First-principles data

polar Pca2₁ Hf₀.₅Zr₀.₅O₂ containing Ga on 6.25% of cation sites together with compensating O-site vacancies on 1.56% of O sites, in-plane lattice fixed to the polar phase's (001) plane at -2% biaxial strain, most stable orientation of this phase, one Hf₁₅Zr₁₅Ga₂O₆₃ special quasirandom structure by HSE06 on r2SCAN+rVV10 geometries (remark: not checked against measurements) => energy relative to the polar Pca21 film -25.4 meV per formula unit